Computed values

According to LAK on r²SCAN geometries, an O atom (of a hydroxyl; neighbours Zn at 2.08 Å (which has 4 O), Zn at 2.08 Å (4 O), In at 2.17 Å (6 O); H at 0.987 Å; 0.99 Å from the defect) at interstitial H (charge +1; as a hydroxyl; nearest metals Zn at 2.5 Å, Zn at 2.5 Å, In at 2.6 Å, In at 2.7 Å and In at 2.8 Å) in amorphous In-Ga-Zn oxide (In:Ga:Zn = 1:3:2) (remark: such values missed their lab check; a learned potential made the glass) has a ¹⁷O QCC (C_Q) of -5.38 MHz and an EFG asymmetry parameter η of 0.23.
According to r2SCAN meta-GGA, an O atom (bonded to 2 In and 1 Ga; 3.00 Å from the defect) at interstitial H (charge -1; as H on metal; nearest metals In at 1.7 Å, In at 2.1 Å, In at 2.9 Å, Ga at 3.0 Å and In at 3.6 Å) in indium gallium oxide (amorphous, 3 In per 1 Ga) (remark: such values missed their lab check; a learned potential made the glass; usually not the lowest form at this charge; includes a lasting rearrangement of the glass) has a ¹⁷O QCC (C_Q) of 4.89 MHz and an EFG asymmetry parameter η of 0.59.
At the r²SCAN + one-dimensional multiphonon theory with HSE06 coupling level, an O vacancy (V(O)) in theta-Al2O3 (O site with Al coordination number 3 and average bond distance 1.83 Å, supercell moment 1 μB for charge +1, 0 μB for charge 0, metastable atomic arrangement for charge 0) (remark: one charge is never the lowest (negative U); other routes probably dominate; such values missed their lab check badly, and real capture can be far faster) shows a direct nonradiative multiphonon electron capture cross section at T = 300 K, initial charge state +1 of 2.3e-16 cm².
According to optB88-vdW//rev-vdW-DF2, Cl adsorbed on the Al/Rh-terminated (110) surface of RhAl with 4.9 preadsorbed I atoms per nm² (lateral cell area: 1.01 nm²) (remark: the same calculation in rev-vdW-DF2 missed its lab check on clean surfaces) has a ΔE_ads (negative for stable adsorption) of -3.01 eV and a change in E_ads with respect to the pristine surface (positive = less strongly bound) of 0.49 eV.
According to r²SCAN+rVV10, the band of the symmetric N-H stretch of weakly hydrogen-bonded NH2 bonded to Si (mixed with the symmetric N-H stretch of weakly hydrogen-bonded NH2 bonded to Hf and Si; one mode per cell) at the reacting site after the step N-H* + HfCl4 → N-HfCl3* + HCl on amorphous Si3N4 with 4.3 NH2 and 4.3 NH per nm² (1.2 nm² cell) (remark: such values missed their lab check in r2SCAN+rVV10; one small patch, and a learned potential made the glass; the product may have lower forms; rough for a hydrogen-bonded group) has a Morse estimate of the anharmonic vibrational wave number of 3280 cm^-1.
According to PBE0-D4//rev-vdW-DF2, gaseous GaC4Cl2H10N in the saturated vapor over solid Ga2(NHtBu)2Cl4 (molecular crystal, space group P21/c, 2 formula units per primitive cell) (remark: the same calculation in rev-vdW-DF2 missed its lab check on differences between like compounds; melting and decomposition are ignored; this method overstates metal-organics' vapor pressures, on average over tenfold; a very soft mode may overstate the entropy and pressure) has a vapour-phase mole fraction at the temperature where the vapour pressure reaches 1 Torr of 5.5e-09.
At the r²SCAN+rVV10 level, the etch step (*Ge)GeF3 + F2(g) → *GeF + GeF4(g) (F2 breaking the last Ge-Ge back bond; once the site has reacted with 2 HF) on (111) surface of germanium with every outermost atom terminated by a single hydrogen atom (1.25 nm² slab model) (remark: may include the relief of strain in an etched pit) shows a zero-point contribution to ΔE_rxn from separated reactants to separated products of 0.04 eV.
At the transition-state theory on ωB97M-V//r²SCAN+rVV10 level, the reaction NH3(g) + C2H5* → NH2* + C2H6(g) (exchange with a surface group; the molecule's H atom bonds to the surface group's C atom, and the rest of the molecule stays on the surface) at a surface In atom on (0001) surface of InN, hydrogen-terminated away from the reaction site (0.75 ML H coverage, H on an adjacent In, 1.30 nm² surface cell) (remark: not checked against measurements) shows a log10 of the reaction rate per free site in s⁻¹ from the gas at 1 Torr and 550 °C of 2.3, a log10 of the reaction rate per free site in s⁻¹ from the gas at 1 Torr and 700 °C of 2.3, a log10 k_ads→TS (k in s⁻¹) at 400 °C of 0.6, a log10 k_ads→TS (k in s⁻¹) at 550 °C of 2.7 and a log10 k_ads→TS (k in s⁻¹) at 700 °C of 4.2.
According to rev-vdW-DF2, the reaction CH3OH* → CH2OH* + H* on Mo(110) precovered with 8.9 Cl per nm² (1.12 nm² cell) (remark: this method missed its lab check on clean surfaces' barriers; the layer rearranges into a higher form than its reference, and a lower one may exist) has an intrinsic activation energy of the surface step, from the adsorbed reactant of 1.52 eV, an E_a of the reverse step, with the products adsorbed apart as the reference of 0.52 eV and a transition-state energy referenced to the vapor-phase reactant of 1.32 eV.
At the rev-vdW-DF2 level, an ordered monolayer of the carboxylic acid C12H22O2 (R-COOH → RCOO* + ½ H2, R = undec-10-enyl) on clean Au(111) single-crystal surface (5.49 × 10¹⁴ molecules/cm², 2 per cell) (remark: without the herringbone reconstruction) shows a count of tail torsion angles in the gauche state of 0 per cell, an average number of bonds to the surface of 2 per molecule and an average distance from the adsorbate's O to the surface Au atoms it is bonded to of 2.23 angstrom.
At the LDA on r²SCAN+rVV10 geometries level, a free-standing (010) slab of nonpolar orthorhombic (Pbcn) HfO2 with 6 cation layers (indices for (a, b, c) = (4.9, 5.7, 5.2) Å, 1 H2O(ads) per 25 Å² on each side) (remark: the same calculation in r2SCAN+rVV10 missed its lab check; it may have no barrier to the lower form; only metastable) shows a specific surface energy (mean of both faces, relative to the crystal and free H2O at 0 K) of 0.48 J m⁻² and an average adsorption energy E_ads per H2O molecule, referenced to the clean slab (negative if favourable) of -1.812 eV.
At the HSE06 hybrid DFT level, a Re atom occupying a Si lattice site (Re(Si)) in zincblende Si0.5Ge0.5 (an ordered alloy, charge +1, spin 1, about Td symmetry, nucleus: Si with 4 Ge at 2.40 Å, 7.85 Å from the atom with the most spin, mean of 12 alike) (remark: a mean over unlike nuclei or directions; the isotropic part lacks core polarization) shows a ²⁹Si isotropic hyperfine coupling constant of -0.53 MHz and an anisotropic part b of the silicon-29 hyperfine interaction (where A∥ = a + 2b) of 0.09 MHz.
According to RPBE//rev-vdW-DF2, atomic I adsorbed on Rh(111) precovered with 1.9 (MeCp) per nm² (lateral cell area: 1.57 nm²) (remark: the same calculation in rev-vdW-DF2 missed its lab check on clean surfaces; the clean surface's cell may differ in width) has a change in E_ads with respect to the pristine surface (positive = less strongly bound) of 0.04 eV.
According to HSE06 hybrid DFT, a N–F defect pair (N(O)–F(i)) in alpha-quartz SiO2 [P3221] (spin-polarized, total moment 0 μB at charge state 0 and 1 μB at charge state -1) (remark: a lower electronic state was found; such values missed their lab check) has a reorganization energy in charge state 0, from the optimized geometry of charge state -1 of 3.64 eV.
At the r²SCAN-D4//ωB97X-D3(BJ) level, the product complex of the gas-phase protolysis Hf(N(CH3)2)4 + (CH3)2NNH2 → Hf(CH3N(CH3)NH)(N(CH3)2)3 + HN(CH3)2 (singlet spin state) (remark: not checked against measurements) shows an enthalpy at 298 K with respect to the infinitely separated reactants of -81.9 kJ mol⁻¹.
At the r²SCAN+rVV10 on rescaled rev-vdW-DF2 geometries level, atomic P on the stepped Ir(211) surface (1.4 P atoms/nm², most stable site) (remark: the same calculation in rev-vdW-DF2 missed its lab check on pure metals) shows an E_ad of P with μ_P = E(PH3) − (3/2) E(H2) (gas-phase molecules, negative if exothermic) of -2.87 eV.
At the HSE06 hybrid DFT level, Ag at an interstitial site (Ag(i)) in α-quartz GeO2 [P3121] (remark: a lower state may be missing; this method missed its lab check) shows a highest stable charge q of 2 e and a lowest thermodynamically stable charge state of 0.00 e.
According to HSE06 ΔSCF on r²SCAN+rVV10 geometries, an F atom (in F4Mo; bonded to Mo, and to Ga of the surface; F-Mo 1.99 Å, F-surface Ga 1.94 Å) of reacted MoF6 (split into F4Mo (on Ga and O) and 2 × F (on Ga)) on adsorbate-free β-Ga2O3(010) (θ = 0.73 nm⁻²) (remark: its lab check passed, but had no case like this; the surface is metastable, as it has a lower form; other products may be lower; less sure, as electrons probably drifted into a level that the hole pulls down) has a F 1s core-level binding energy (CLBE, from the surface's pre-adsorption vacuum level, aligned to one measured peak) of 691.79 eV.
At the r²SCAN+rVV10 level, HfO2:(Al,Mo) in the polar Pca2₁ phase, on 12.5% and 6.25% of cation sites respectively (zero pressure, single Hf26Al4Mo2O64 SQS realization, uniform (no nucleation or domain walls) switching via Pbcm with through-plane O displacement past the cations) (remark: this method missed its lab check; real films switch at far lower fields) shows an E_c (intrinsic, max. path slope, forward) of 14.7 MV/cm and an intrinsic E_c from the steepest slope of the path (backward) of 16.9 MV/cm.
According to RPBE on r²SCAN geometries, a struck W lattice atom in WSe2 (2H stacking, 6 Se nearest neighbours, 0 K, 150-atom cell with r2SCAN+rVV10 lattice parameters, initial velocity roughly 3° from [10-10], at 65° to a bond, line of flight passing 1.5 Å from the W atom 2.9 Å ahead, individual trajectory for a 29.7 eV recoil) (remark: not checked against measurements) has a stored defect energy after relaxation of 9.03 eV.
According to HISS, Ta on Hf's site near the interface of monoclinic HfO2(001) on amorphous SiO2 (1.0 Å into the monoclinic HfO2 from interface 2, at a site bonded to 7 O) (remark: one site in one model; shallow levels aren't counted) has a most stable charge state for E_F at the valence band maximum of monoclinic HfO2 of 1 e and a stable q for E_F = CBM of monoclinic HfO2 of -1 e.
According to r²SCAN with a full core hole, an O atom (neighbours Ga at 1.84 Å (which has 4 O), In at 2.03 Å (5 O), Zn at 2.07 Å (5 O)) in In-Ga-Zn oxide (amorphous, 1:4:1 metal atomic ratio) (pristine, quenched model 1, 1 eV broadening, energies calibrated against the measured ZnO peak) (remark: not checked against measurements; a learned potential made the glass) has an oxygen K-edge photoabsorption cross section at peak 1 of 3 of 0.97 Mb, a cross section at the 2nd of 3 maxima in the O K-edge NEXAFS of 0.81 Mb and an O K-edge NEXAFS cross section at the 3rd of 3 maxima of 0.77 Mb.
At the binary-encounter-Bethe (BEB) theory on G0W0 levels//ωB97X-D3(BJ) level, gaseous TeH(NEtMe) (name: (ethylmethylamido)hydridotellurium) (remark: not checked against measurements) shows a total electron ionization cross section at 70 eV of 17.4 Å², a total electron ionization cross section at 100 eV of 16.5 Å², a total electron ionization cross section at 200 eV of 12.6 Å², a total electron ionization cross section at 500 eV of 7.20 Å² and a total electron ionization cross section at 1000 eV of 4.32 Å².
At the B3LYP-D4/C-PCM with no outer waters level, [Ir(C3H4N2)(H2O)5]3+ (solvent: water) (octahedral, singlet, ligand bound by 1 ring N, protonated at ring N; ligand, in any protonation state: imidazole) shows an iridium–ring nitrogen bond length of 2.016 angstrom, a min. Ir–water bond length of 2.061 angstrom and a longest Ir–water bond distance of 2.108 angstrom.
At the RPBE//rev-vdW-DF2 level, RuCl2(CO)3 adsorbed on O-precovered Ru(0001) with 7.9 O atoms per nm² (lateral cell area: 1.02 nm²) (remark: the same calculation in rev-vdW-DF2 missed its lab check on clean surfaces; an adsorbed state may be short-lived; it may split as it lands) shows a change in E_ads with respect to the pristine surface (positive = less strongly bound) of 2.36 eV.
According to r2SCAN meta-GGA, C on S's site next to W on Mo's site in 2H-MoS2 [P63/mmc] (2H polytype, at the measured lattice, charge -1, Cs symmetry, local vibrational mode: the 3rd highest of 3) has a harmonic vibrational frequency shift on substituting ¹³C for the defect's ¹²C of -21.5 cm^-1.
At the r²SCAN+rVV10 level, pyridine adsorbed on fluorinated anatase TiO2(001), with 4.7 terminal F per nm² (0.78 intact molecules per nm²) (remark: the real surface's reconstruction is left out) shows a distortion energy of the surface on adsorption of 0.71 eV, an adsorbate distortion energy of 0.03 eV, an interaction energy of the deformed adsorbate and surface of -2.20 eV and a dispersion component of the adsorption energy from the nonlocal correlation functional of -0.36 eV.
At the binary-encounter-Bethe (BEB) theory on Hartree-Fock orbitals with an ωB97M-V threshold level, gaseous SnMe3(SMe) (name: (methanethiolato)trimethyltin) (remark: this method missed its lab check) shows a total electron ionization (EI) cross-section maximum of 19.6 Å².
At the GGA-PBEsol level, a Ga atom occupying a C lattice site (Ga(C)) in 3C-SiC (+1 charge state with 2 unpaired e⁻) (remark: rough, as its electronic state depends on the k-points) shows a d_Ga–Si (4 nearest Si) of 2.21 angstrom.
According to DD-RSH-CAM, Cd on In's site in zinc-blende InSb [F-43m] has a distance between Cd and its nearest neighbor Sb in the -1 charge state of 2.79 angstrom and a distance of the Cd atom from the lattice site, charge -1 of 0.02 angstrom.
At the r²SCAN molecular dynamics level, a struck As lattice atom in ordered In0.5Ga0.5As (CuAu-type ordered zinc blende, 2 Ga + 2 In nearest neighbours, 144-atom supercell, 0 K, PKA along [-1 0.89 0.53], 12° from the nearest bond, impact parameter 0.5 Å to the Ga atom 2.4 Å ahead along the path) shows a maximum PKA displacement at a recoil energy of 6.91 eV of 0.88 angstrom, a maximum PKA displacement at a recoil energy of 8.29 eV of 0.94 angstrom, a maximum PKA displacement at a recoil energy of 9.95 eV of 1.41 angstrom, a maximum PKA displacement at a recoil energy of 10.9 eV of 1.07 angstrom and a maximum PKA displacement at a recoil energy of 11.9 eV of 1.16 angstrom.
At the ωB97M-V/C-PCM//B3LYP-D4 level, the aqueous cleavage of the Si-H bond of Si(OSiH3)(SiH3)2-H (a cluster model of silicon's native oxide) by HF with H3O⁺ (with 3 extra water molecules treated explicitly, 1 mol L⁻¹ preassembled etchant, via an associative pathway) (remark: this method missed its lab check; the change with temperature is unreliable) shows a per-bond log10 TST rate (rate in s⁻¹) for 1 M preassociated etchant at T = 80 °C of -3.3.